Relaxed structures from a DFT study of Ir(CO)3 adsorbed on Ir(111) precovered with 6.2 CH3C per nm²

They can include metastable forms and reference structures, such as a clean host or a free molecule. Learned potentials proposed many of the starting structures, and made any amorphous part.

A slab (C23H30Ir151O3), relaxed in rev-vdW-DF2 with the first 100 atoms held:
207
Lattice="13.643 0 0 -6.8215 11.8152 0 0 0 30" pbc="T T F"
Ir 1.364 0.788 6
Ir 4.093 0.788 6
Ir 6.821 0.788 6
Ir 9.55 0.788 6
Ir 12.279 0.788 6
Ir 0 3.151 6
Ir 2.729 3.151 6
Ir 5.457 3.151 6
Ir 8.186 3.151 6
Ir 10.914 3.151 6
Ir -1.364 5.514 6
Ir 1.364 5.514 6
Ir 4.093 5.514 6
Ir 6.822 5.514 6
Ir 9.55 5.514 6
Ir -2.729 7.877 6
Ir 0 7.877 6
Ir 2.729 7.877 6
Ir 5.457 7.877 6
Ir 8.186 7.877 6
Ir -4.093 10.24 6
Ir -1.364 10.24 6
Ir 1.364 10.24 6
Ir 4.093 10.24 6
Ir 6.822 10.24 6
Ir 0 0 8.228
Ir 2.729 0 8.228
Ir 5.457 0 8.228
Ir 8.186 0 8.228
Ir 10.914 0 8.228
Ir -1.364 2.363 8.228
Ir 1.364 2.363 8.228
Ir 4.093 2.363 8.228
Ir 6.822 2.363 8.228
Ir 9.55 2.363 8.228
Ir -2.729 4.726 8.228
Ir 0 4.726 8.228
Ir 2.729 4.726 8.228
Ir 5.457 4.726 8.228
Ir 8.186 4.726 8.228
Ir -4.093 7.089 8.228
Ir -1.364 7.089 8.228
Ir 1.364 7.089 8.228
Ir 4.093 7.089 8.228
Ir 6.821 7.089 8.228
Ir -5.457 9.452 8.228
Ir -2.729 9.452 8.228
Ir 0 9.452 8.228
Ir 2.729 9.452 8.228
Ir 5.457 9.452 8.228
Ir 0 1.575 10.456
Ir 2.729 1.575 10.456
Ir 5.457 1.575 10.456
Ir 8.186 1.575 10.456
Ir 10.914 1.575 10.456
Ir -1.364 3.938 10.456
Ir 1.364 3.938 10.456
Ir 4.093 3.938 10.456
Ir 6.822 3.938 10.456
Ir 9.55 3.938 10.456
Ir -2.729 6.301 10.456
Ir 0 6.301 10.456
Ir 2.729 6.301 10.456
Ir 5.457 6.301 10.456
Ir 8.186 6.301 10.456
Ir -4.093 8.665 10.456
Ir -1.364 8.665 10.456
Ir 1.364 8.665 10.456
Ir 4.093 8.665 10.456
Ir 6.821 8.665 10.456
Ir -5.457 11.027 10.456
Ir -2.729 11.027 10.456
Ir 0 11.027 10.456
Ir 2.729 11.027 10.456
Ir 5.457 11.027 10.456
Ir 1.364 0.788 12.684
Ir 4.093 0.788 12.684
Ir 6.821 0.788 12.684
Ir 9.55 0.788 12.684
Ir 12.279 0.788 12.684
Ir 0 3.151 12.684
Ir 2.729 3.151 12.684
Ir 5.457 3.151 12.684
Ir 8.186 3.151 12.684
Ir 10.914 3.151 12.684
Ir -1.364 5.514 12.684
Ir 1.364 5.514 12.684
Ir 4.093 5.514 12.684
Ir 6.822 5.514 12.684
Ir 9.55 5.514 12.684
Ir -2.729 7.877 12.684
Ir 0 7.877 12.684
Ir 2.729 7.877 12.684
Ir 5.457 7.877 12.684
Ir 8.186 7.877 12.684
Ir -4.093 10.24 12.684
Ir -1.364 10.24 12.684
Ir 1.364 10.24 12.684
Ir 4.093 10.24 12.684
Ir 6.822 10.24 12.684
Ir 0.004 0 14.918
Ir 2.746 0.005 14.928
Ir 1.374 2.372 14.919
Ir 4.069 2.353 14.905
Ir 6.821 2.357 14.903
Ir 9.545 2.374 14.884
Ir 12.273 2.36 14.902
Ir -2.722 4.729 14.87
Ir 0.003 4.713 14.904
Ir 2.733 4.709 14.915
Ir 8.176 4.727 14.905
Ir 5.449 4.75 14.872
Ir -4.093 7.09 14.873
Ir -1.362 7.082 14.912
Ir 1.369 7.094 14.903
Ir 4.083 7.095 14.894
Ir 6.815 7.089 14.864
Ir 5.437 9.436 14.941
Ir -2.737 9.456 14.868
Ir -0.012 9.456 14.925
Ir 2.73 9.457 14.882
Ir 8.178 9.457 14.909
Ir -1.364 11.814 14.883
Ir 1.355 11.811 14.87
Ir 4.093 11.804 14.888
Ir 4.179 3.936 17.041
Ir 10.924 1.502 17.145
Ir -2.781 6.273 17.126
Ir 2.74 6.262 17.15
Ir 8.182 6.343 17.101
Ir -4.047 8.641 17.111
Ir 0.016 11.093 17.122
Ir 2.69 11.054 17.12
Ir 2.66 1.506 17.207
Ir -0.051 1.624 17.16
Ir 5.429 1.595 17.172
Ir 8.245 1.592 17.161
Ir 6.817 3.907 17.174
Ir 9.53 3.926 17.23
Ir -1.379 3.961 17.151
Ir 0.042 6.334 17.16
Ir 5.473 6.277 17.235
Ir 6.818 8.68 17.244
Ir -5.466 10.983 17.172
Ir 1.299 3.975 17.253
Ir -1.369 8.622 17.272
Ir 1.304 8.693 17.273
Ir 4.036 8.691 17.282
Ir -2.738 11.004 17.265
Ir 5.483 11.035 17.366
C 5.54 0.057 18.451
C 12.262 0.934 18.521
C 8.137 3.126 18.49
C -2.705 4.761 18.454
C 4.031 7.015 18.478
C 6.929 7.04 18.48
C -0.014 7.803 18.55
C -2.814 9.364 18.512
C 2.653 9.602 18.504
C 6.92 10.211 18.564
C 2.554 1.361 19.248
Ir 3.068 3.277 19.29
C 1.227 4.044 19.304
C 5.739 0.09 19.929
C -2.682 4.867 19.939
C 7.119 6.869 19.95
C 12.244 1.208 19.986
C 8.057 3.09 19.978
C 3.924 6.894 19.962
C -0.027 7.683 20.031
C -3.017 9.265 19.984
C 2.63 9.882 19.97
C 6.994 10.144 20.046
O 2.335 0.553 20.096
H 6.537 0.806 20.174
H 11.981 2.263 20.151
O 0.474 4.377 20.163
H 6.926 5.821 20.229
H 8.158 7.116 20.224
H -3.359 8.248 20.245
H 1.832 10.609 20.193
H 7.046 2.796 20.303
H -1.699 5.216 20.285
H 10.181 5.566 20.284
H 4.377 5.949 20.296
H 2.869 6.877 20.275
H -3.771 9.996 20.311
H 3.59 10.326 20.281
H -0.762 10.92 20.303
H -0.411 1.054 20.446
H 8.786 2.376 20.397
H 10.771 3.889 20.412
H 8.266 4.083 20.405
H 0.789 7.031 20.381
H -0.972 7.233 20.373
H 7.776 9.436 20.356
H 4.822 0.386 20.462
H 11.504 0.575 20.506
H 6.453 7.507 20.546
H 4.421 7.729 20.48
H 0.078 8.669 20.512
H 6.032 9.801 20.464
H -6.396 11.114 20.487
H 2.454 8.982 20.575
H -2.095 9.458 20.552
C 3.743 3.505 21.007
O 4.212 3.643 22.066

A slab (C23H30Ir151O3), relaxed in rev-vdW-DF2 with the first 100 atoms held:
207
Lattice="13.643 0 0 -6.8215 11.8152 0 0 0 30" pbc="T T F"
Ir 1.364 0.788 6
Ir 4.093 0.788 6
Ir 6.821 0.788 6
Ir 9.55 0.788 6
Ir 12.279 0.788 6
Ir 0 3.151 6
Ir 2.729 3.151 6
Ir 5.457 3.151 6
Ir 8.186 3.151 6
Ir 10.914 3.151 6
Ir -1.364 5.514 6
Ir 1.364 5.514 6
Ir 4.093 5.514 6
Ir 6.822 5.514 6
Ir 9.55 5.514 6
Ir -2.729 7.877 6
Ir 0 7.877 6
Ir 2.729 7.877 6
Ir 5.457 7.877 6
Ir 8.186 7.877 6
Ir -4.093 10.24 6
Ir -1.364 10.24 6
Ir 1.364 10.24 6
Ir 4.093 10.24 6
Ir 6.822 10.24 6
Ir 0 0 8.228
Ir 2.729 0 8.228
Ir 5.457 0 8.228
Ir 8.186 0 8.228
Ir 10.914 0 8.228
Ir -1.364 2.363 8.228
Ir 1.364 2.363 8.228
Ir 4.093 2.363 8.228
Ir 6.822 2.363 8.228
Ir 9.55 2.363 8.228
Ir -2.729 4.726 8.228
Ir 0 4.726 8.228
Ir 2.729 4.726 8.228
Ir 5.457 4.726 8.228
Ir 8.186 4.726 8.228
Ir -4.093 7.089 8.228
Ir -1.364 7.089 8.228
Ir 1.364 7.089 8.228
Ir 4.093 7.089 8.228
Ir 6.821 7.089 8.228
Ir -5.457 9.452 8.228
Ir -2.729 9.452 8.228
Ir 0 9.452 8.228
Ir 2.729 9.452 8.228
Ir 5.457 9.452 8.228
Ir 0 1.575 10.456
Ir 2.729 1.575 10.456
Ir 5.457 1.575 10.456
Ir 8.186 1.575 10.456
Ir 10.914 1.575 10.456
Ir -1.364 3.938 10.456
Ir 1.364 3.938 10.456
Ir 4.093 3.938 10.456
Ir 6.822 3.938 10.456
Ir 9.55 3.938 10.456
Ir -2.729 6.301 10.456
Ir 0 6.301 10.456
Ir 2.729 6.301 10.456
Ir 5.457 6.301 10.456
Ir 8.186 6.301 10.456
Ir -4.093 8.665 10.456
Ir -1.364 8.665 10.456
Ir 1.364 8.665 10.456
Ir 4.093 8.665 10.456
Ir 6.821 8.665 10.456
Ir -5.457 11.027 10.456
Ir -2.729 11.027 10.456
Ir 0 11.027 10.456
Ir 2.729 11.027 10.456
Ir 5.457 11.027 10.456
Ir 1.364 0.788 12.684
Ir 4.093 0.788 12.684
Ir 6.821 0.788 12.684
Ir 9.55 0.788 12.684
Ir 12.279 0.788 12.684
Ir 0 3.151 12.684
Ir 2.729 3.151 12.684
Ir 5.457 3.151 12.684
Ir 8.186 3.151 12.684
Ir 10.914 3.151 12.684
Ir -1.364 5.514 12.684
Ir 1.364 5.514 12.684
Ir 4.093 5.514 12.684
Ir 6.822 5.514 12.684
Ir 9.55 5.514 12.684
Ir -2.729 7.877 12.684
Ir 0 7.877 12.684
Ir 2.729 7.877 12.684
Ir 5.457 7.877 12.684
Ir 8.186 7.877 12.684
Ir -4.093 10.24 12.684
Ir -1.364 10.24 12.684
Ir 1.364 10.24 12.684
Ir 4.093 10.24 12.684
Ir 6.822 10.24 12.684
Ir -5.447 9.44 14.847
Ir -0.003 0.005 14.916
Ir 2.711 0.006 14.884
Ir 8.186 0.009 14.895
Ir 10.911 0 14.877
Ir 9.531 2.344 14.935
Ir 1.35 2.365 14.917
Ir 4.104 2.383 14.859
Ir 6.815 2.353 14.882
Ir 0.001 4.728 14.876
Ir 2.72 4.729 14.87
Ir 5.463 4.734 14.915
Ir 8.179 4.724 14.898
Ir 10.906 4.721 14.907
Ir -4.092 7.092 14.876
Ir -1.385 7.08 14.871
Ir 1.363 7.091 14.899
Ir 4.087 7.093 14.908
Ir 6.825 7.091 14.916
Ir -2.734 9.456 14.916
Ir -0.013 9.455 14.888
Ir 2.721 9.476 14.931
Ir 5.447 9.452 14.887
Ir -1.364 11.812 14.918
Ir -1.337 2.349 14.963
Ir 2.775 1.629 17.057
Ir 5.401 1.633 17.108
Ir 9.604 3.896 17.136
Ir 4.016 3.975 17.055
Ir -2.723 6.347 17.116
Ir -0.043 6.332 17.137
Ir 1.394 8.627 17.146
Ir -4.147 8.662 17.146
Ir 6.778 8.728 17.145
Ir -5.465 10.957 17.062
Ir 5.457 11.034 17.116
Ir 1.382 3.967 17.156
Ir 6.817 3.967 17.217
Ir 2.749 6.286 17.187
Ir -1.324 8.669 17.153
Ir -2.749 11.044 17.25
Ir -0.027 10.978 17.249
Ir 2.735 11.049 17.234
Ir 8.117 1.566 17.297
Ir 10.938 1.607 17.28
Ir -1.38 3.946 17.261
Ir 8.217 6.265 17.251
Ir 4.077 8.619 17.287
Ir 0.091 1.533 17.354
Ir 5.512 6.3 17.367
C 0.052 4.789 18.448
C 6.651 2.385 18.482
C -4.006 7.128 18.454
C 2.612 7.806 18.503
C 5.541 8.003 18.544
C -1.44 10.171 18.512
C 1.326 11.735 18.537
C 4.223 11.784 18.489
C 10.858 3.211 18.551
C 6.921 5.462 18.588
Ir 2.114 0.389 19.258
C 0.295 1.469 19.304
C 6.341 2.341 19.938
C 0.138 4.934 19.928
C -3.827 7.152 19.933
C 10.681 3.313 20.023
C 2.455 7.766 19.986
C 5.675 8.203 20.015
C -1.526 10.048 19.994
C 1.345 11.636 20.022
C 4.412 11.608 19.961
C 7.025 5.382 20.068
H 5.904 1.371 20.21
H 5.581 3.098 20.173
H 1.128 5.322 20.213
H -2.802 7.468 20.18
H 1.397 7.595 20.241
H 5.476 11.453 20.193
O -0.23 1.825 20.312
H 9.709 2.881 20.318
H 10.696 4.37 20.334
H 7.788 4.638 20.347
H -0.633 5.638 20.287
H 6.732 8.233 20.314
H 5.243 9.172 20.299
H -2.45 9.518 20.269
H 1.7 10.639 20.326
H 3.858 10.726 20.313
H -0.008 3.97 20.435
H 9.664 6.149 20.361
H 3.051 6.955 20.437
H -4.53 7.847 20.42
H 2.768 8.717 20.448
H -0.665 9.494 20.403
H 0.346 11.764 20.449
H 8.822 0.579 20.473
H 10.9 0.664 20.541
C 2.923 1.577 20.469
H 6.068 5.087 20.525
H 7.325 6.34 20.507
C -5.146 10.861 20.493
H -1.58 11.039 20.476
H 7.226 2.516 20.571
H 11.486 2.791 20.56
H 5.169 7.416 20.593
O 3.364 2.318 21.245
O -5.373 10.037 21.28

A slab (C23H30Ir151O3), relaxed in rev-vdW-DF2 with the first 100 atoms held:
207
Lattice="13.643 0 0 -6.8215 11.8152 0 0 0 30" pbc="T T F"
Ir 1.364 0.788 6
Ir 4.093 0.788 6
Ir 6.821 0.788 6
Ir 9.55 0.788 6
Ir 12.279 0.788 6
Ir 0 3.151 6
Ir 2.729 3.151 6
Ir 5.457 3.151 6
Ir 8.186 3.151 6
Ir 10.914 3.151 6
Ir -1.364 5.514 6
Ir 1.364 5.514 6
Ir 4.093 5.514 6
Ir 6.822 5.514 6
Ir 9.55 5.514 6
Ir -2.729 7.877 6
Ir 0 7.877 6
Ir 2.729 7.877 6
Ir 5.457 7.877 6
Ir 8.186 7.877 6
Ir -4.093 10.24 6
Ir -1.364 10.24 6
Ir 1.364 10.24 6
Ir 4.093 10.24 6
Ir 6.822 10.24 6
Ir 0 0 8.228
Ir 2.729 0 8.228
Ir 5.457 0 8.228
Ir 8.186 0 8.228
Ir 10.914 0 8.228
Ir -1.364 2.363 8.228
Ir 1.364 2.363 8.228
Ir 4.093 2.363 8.228
Ir 6.822 2.363 8.228
Ir 9.55 2.363 8.228
Ir -2.729 4.726 8.228
Ir 0 4.726 8.228
Ir 2.729 4.726 8.228
Ir 5.457 4.726 8.228
Ir 8.186 4.726 8.228
Ir -4.093 7.089 8.228
Ir -1.364 7.089 8.228
Ir 1.364 7.089 8.228
Ir 4.093 7.089 8.228
Ir 6.821 7.089 8.228
Ir -5.457 9.452 8.228
Ir -2.729 9.452 8.228
Ir 0 9.452 8.228
Ir 2.729 9.452 8.228
Ir 5.457 9.452 8.228
Ir 0 1.575 10.456
Ir 2.729 1.575 10.456
Ir 5.457 1.575 10.456
Ir 8.186 1.575 10.456
Ir 10.914 1.575 10.456
Ir -1.364 3.938 10.456
Ir 1.364 3.938 10.456
Ir 4.093 3.938 10.456
Ir 6.822 3.938 10.456
Ir 9.55 3.938 10.456
Ir -2.729 6.301 10.456
Ir 0 6.301 10.456
Ir 2.729 6.301 10.456
Ir 5.457 6.301 10.456
Ir 8.186 6.301 10.456
Ir -4.093 8.665 10.456
Ir -1.364 8.665 10.456
Ir 1.364 8.665 10.456
Ir 4.093 8.665 10.456
Ir 6.821 8.665 10.456
Ir -5.457 11.027 10.456
Ir -2.729 11.027 10.456
Ir 0 11.027 10.456
Ir 2.729 11.027 10.456
Ir 5.457 11.027 10.456
Ir 1.364 0.788 12.684
Ir 4.093 0.788 12.684
Ir 6.821 0.788 12.684
Ir 9.55 0.788 12.684
Ir 12.279 0.788 12.684
Ir 0 3.151 12.684
Ir 2.729 3.151 12.684
Ir 5.457 3.151 12.684
Ir 8.186 3.151 12.684
Ir 10.914 3.151 12.684
Ir -1.364 5.514 12.684
Ir 1.364 5.514 12.684
Ir 4.093 5.514 12.684
Ir 6.822 5.514 12.684
Ir 9.55 5.514 12.684
Ir -2.729 7.877 12.684
Ir 0 7.877 12.684
Ir 2.729 7.877 12.684
Ir 5.457 7.877 12.684
Ir 8.186 7.877 12.684
Ir -4.093 10.24 12.684
Ir -1.364 10.24 12.684
Ir 1.364 10.24 12.684
Ir 4.093 10.24 12.684
Ir 6.822 10.24 12.684
Ir 0.012 0.006 14.882
Ir 2.736 0.012 14.903
Ir 1.359 2.371 14.868
Ir 4.09 2.355 14.89
Ir 6.829 2.367 14.881
Ir 9.566 2.361 14.937
Ir 12.254 2.354 14.932
Ir -2.726 4.726 14.869
Ir -0.003 4.72 14.899
Ir 2.738 4.724 14.911
Ir 5.451 4.743 14.89
Ir 8.182 4.728 14.922
Ir -1.356 7.106 14.926
Ir 1.351 7.084 14.868
Ir 6.825 7.086 14.868
Ir 9.548 7.084 14.878
Ir -2.731 9.447 14.868
Ir 2.713 9.438 14.93
Ir 5.453 9.442 14.924
Ir -5.457 9.45 14.913
Ir -0.009 9.455 14.888
Ir -1.374 11.808 14.906
Ir 1.377 11.806 14.859
Ir 4.084 11.808 14.886
Ir 4.095 7.13 14.96
Ir 2.666 11.056 17.009
Ir 0.014 1.592 17.133
Ir 1.342 3.914 17.13
Ir 4.156 3.985 17.133
Ir -2.748 6.3 17.123
Ir 0.022 6.275 17.113
Ir 8.164 6.352 17.118
Ir -4.042 8.647 17.115
Ir -5.49 10.997 17.139
Ir 5.534 11.013 17.147
Ir 0.041 11.062 17.131
Ir 2.744 1.583 17.241
Ir 5.421 1.563 17.16
Ir 8.164 1.568 17.161
Ir 6.84 3.876 17.162
Ir -1.381 3.953 17.151
Ir 2.764 6.27 17.25
Ir 1.355 8.633 17.235
Ir 10.972 1.519 17.349
Ir 9.524 3.933 17.253
Ir 5.461 6.305 17.267
Ir -1.389 8.688 17.282
Ir 6.832 8.679 17.267
Ir -2.773 11.059 17.273
Ir 4.046 8.768 17.476
C 4.132 0.845 18.538
C 1.309 2.401 18.458
C 8.139 3.096 18.5
C -2.692 4.779 18.455
C 4.128 5.43 18.538
C 1.328 6.969 18.483
C 6.897 7.066 18.512
C -2.85 9.431 18.516
C 0.047 9.57 18.473
C 6.879 10.293 18.52
Ir 3.864 11.119 19.232
C 11.288 1.326 19.293
C 4.016 9.021 19.423
C 1.2 2.477 19.939
C -2.634 4.962 19.933
C 4.234 0.945 20.019
C 8.061 3.023 19.985
C 4.17 5.226 20.009
C 1.173 6.766 19.95
C 7.067 7.001 19.988
C -3.02 9.297 19.989
C 0.144 9.733 19.953
C 6.928 10.452 20.002
O 11.704 1.904 20.249
H 0.266 2.985 20.227
H -1.709 5.495 20.209
H 1.301 5.696 20.175
H 4.24 2.002 20.33
H 7.149 2.487 20.296
H 3.293 4.651 20.345
H 5.074 4.657 20.279
H 10.147 5.561 20.273
H 7.106 5.952 20.323
H 0.163 7.051 20.282
H 8.012 7.489 20.28
H -2.814 8.26 20.303
H -4.057 9.534 20.268
H 1.193 9.643 20.264
H -0.208 10.728 20.265
H 6.838 11.515 20.275
H 5.172 0.487 20.376
H 1.189 1.471 20.39
H 8.93 2.489 20.401
H 2.054 3.027 20.368
H 8.043 4.032 20.428
O 4.065 8.385 20.436
H -5.762 10.079 20.407
H 3.389 0.442 20.517
H 11.003 3.995 20.458
H 4.178 6.186 20.545
H 1.915 7.337 20.531
H 6.235 7.495 20.514
H -0.432 8.974 20.498
H 6.121 9.9 20.511
H -2.365 9.973 20.556
C 2.782 11.423 20.708
O 2.135 11.705 21.634

A slab (C23H30Ir151O3), relaxed in rev-vdW-DF2 with the first 100 atoms held:
207
Lattice="13.643 0 0 -6.8215 11.8152 0 0 0 30" pbc="T T F"
Ir 1.364 0.788 6
Ir 4.093 0.788 6
Ir 6.821 0.788 6
Ir 9.55 0.788 6
Ir 12.279 0.788 6
Ir 0 3.151 6
Ir 2.729 3.151 6
Ir 5.457 3.151 6
Ir 8.186 3.151 6
Ir 10.914 3.151 6
Ir -1.364 5.514 6
Ir 1.364 5.514 6
Ir 4.093 5.514 6
Ir 6.822 5.514 6
Ir 9.55 5.514 6
Ir -2.729 7.877 6
Ir 0 7.877 6
Ir 2.729 7.877 6
Ir 5.457 7.877 6
Ir 8.186 7.877 6
Ir -4.093 10.24 6
Ir -1.364 10.24 6
Ir 1.364 10.24 6
Ir 4.093 10.24 6
Ir 6.822 10.24 6
Ir 0 0 8.228
Ir 2.729 0 8.228
Ir 5.457 0 8.228
Ir 8.186 0 8.228
Ir 10.914 0 8.228
Ir -1.364 2.363 8.228
Ir 1.364 2.363 8.228
Ir 4.093 2.363 8.228
Ir 6.822 2.363 8.228
Ir 9.55 2.363 8.228
Ir -2.729 4.726 8.228
Ir 0 4.726 8.228
Ir 2.729 4.726 8.228
Ir 5.457 4.726 8.228
Ir 8.186 4.726 8.228
Ir -4.093 7.089 8.228
Ir -1.364 7.089 8.228
Ir 1.364 7.089 8.228
Ir 4.093 7.089 8.228
Ir 6.821 7.089 8.228
Ir -5.457 9.452 8.228
Ir -2.729 9.452 8.228
Ir 0 9.452 8.228
Ir 2.729 9.452 8.228
Ir 5.457 9.452 8.228
Ir 0 1.575 10.456
Ir 2.729 1.575 10.456
Ir 5.457 1.575 10.456
Ir 8.186 1.575 10.456
Ir 10.914 1.575 10.456
Ir -1.364 3.938 10.456
Ir 1.364 3.938 10.456
Ir 4.093 3.938 10.456
Ir 6.822 3.938 10.456
Ir 9.55 3.938 10.456
Ir -2.729 6.301 10.456
Ir 0 6.301 10.456
Ir 2.729 6.301 10.456
Ir 5.457 6.301 10.456
Ir 8.186 6.301 10.456
Ir -4.093 8.665 10.456
Ir -1.364 8.665 10.456
Ir 1.364 8.665 10.456
Ir 4.093 8.665 10.456
Ir 6.821 8.665 10.456
Ir -5.457 11.027 10.456
Ir -2.729 11.027 10.456
Ir 0 11.027 10.456
Ir 2.729 11.027 10.456
Ir 5.457 11.027 10.456
Ir 1.364 0.788 12.684
Ir 4.093 0.788 12.684
Ir 6.821 0.788 12.684
Ir 9.55 0.788 12.684
Ir 12.279 0.788 12.684
Ir 0 3.151 12.684
Ir 2.729 3.151 12.684
Ir 5.457 3.151 12.684
Ir 8.186 3.151 12.684
Ir 10.914 3.151 12.684
Ir -1.364 5.514 12.684
Ir 1.364 5.514 12.684
Ir 4.093 5.514 12.684
Ir 6.822 5.514 12.684
Ir 9.55 5.514 12.684
Ir -2.729 7.877 12.684
Ir 0 7.877 12.684
Ir 2.729 7.877 12.684
Ir 5.457 7.877 12.684
Ir 8.186 7.877 12.684
Ir -4.093 10.24 12.684
Ir -1.364 10.24 12.684
Ir 1.364 10.24 12.684
Ir 4.093 10.24 12.684
Ir 6.822 10.24 12.684
Ir 5.461 4.738 14.845
Ir 0.005 0.003 14.91
Ir 2.752 0.007 14.929
Ir 8.187 -0.001 14.914
Ir 4.074 2.349 14.908
Ir 1.378 2.373 14.92
Ir 6.822 2.353 14.897
Ir 9.554 2.368 14.917
Ir 12.272 2.359 14.895
Ir -2.724 4.724 14.874
Ir -0.007 4.706 14.905
Ir 2.719 4.712 14.905
Ir 8.181 4.731 14.911
Ir -1.366 7.082 14.914
Ir 1.361 7.09 14.907
Ir 4.084 7.105 14.893
Ir 6.825 7.088 14.862
Ir 9.546 7.088 14.879
Ir -5.458 9.457 14.901
Ir -2.736 9.455 14.871
Ir -0.005 9.46 14.923
Ir 2.737 9.452 14.87
Ir 5.451 9.464 14.913
Ir -1.359 11.813 14.882
Ir 4.08 11.809 14.925
Ir 4.171 3.967 17.032
Ir -0.061 1.618 17.112
Ir 6.805 3.9 17.123
Ir -1.399 3.954 17.149
Ir -2.789 6.276 17.131
Ir 2.771 6.259 17.078
Ir 5.411 6.282 17.116
Ir 8.156 6.353 17.147
Ir -4.049 8.639 17.118
Ir 4.042 8.677 17.111
Ir -0.015 11.068 17.13
Ir 2.663 1.512 17.222
Ir 5.432 1.591 17.161
Ir 1.292 3.977 17.241
Ir 9.509 3.96 17.245
Ir 0.029 6.324 17.158
Ir 6.783 8.67 17.215
Ir -5.456 10.972 17.163
Ir 10.924 1.496 17.318
Ir 8.219 1.606 17.31
Ir -1.358 8.621 17.271
Ir 1.33 8.651 17.253
Ir -2.744 11.005 17.267
Ir 2.687 11.012 17.26
Ir 5.523 11.03 17.405
C 6.749 7.017 18.434
C 5.522 0.057 18.455
C 8.079 3.273 18.528
C -2.709 4.768 18.463
C -0.002 7.79 18.543
C -2.804 9.36 18.51
C 2.77 9.366 18.499
C 9.514 0.713 18.592
C 12.416 0.912 18.577
C 6.965 10.168 18.565
C 2.608 1.419 19.262
Ir 3.066 3.353 19.276
C 1.202 4.068 19.285
C 5.706 0.125 19.936
C -2.685 4.848 19.948
C 6.598 6.879 19.913
C 12.635 1.19 20.026
C 7.865 3.474 19.988
C 0.003 7.666 20.024
C 2.933 9.195 19.969
C -2.982 9.27 19.986
C 7.106 10.079 20.042
O 2.417 0.616 20.125
C 9.514 0.641 20.076
O 0.44 4.371 20.146
H 6.386 0.956 20.179
H 7.891 4.55 20.212
H 6.291 5.854 20.167
H 2.952 8.12 20.216
H 0.065 1.177 20.265
H 12.272 2.202 20.262
H 6.877 3.09 20.292
H -1.723 5.246 20.3
H 10.139 5.492 20.311
H 5.81 7.555 20.282
H -3.334 8.26 20.258
H 7.837 9.299 20.298
H 3.888 9.633 20.305
H -3.721 10.013 20.325
H -0.663 11.012 20.321
H 10.832 3.849 20.398
H 0.842 7.037 20.362
H 7.536 7.111 20.446
H -0.928 7.198 20.375
H 3.369 11.665 20.422
H 4.754 0.295 20.461
H 8.505 0.412 20.454
H 9.855 1.58 20.532
H 0.091 8.655 20.505
H -2.046 9.456 20.53
H 2.115 9.666 20.538
H 6.146 9.81 20.515
H -6.178 11.019 20.476
H 8.63 2.995 20.612
H 12.133 0.469 20.687
C 3.776 3.697 20.961
O 4.275 3.933 21.988
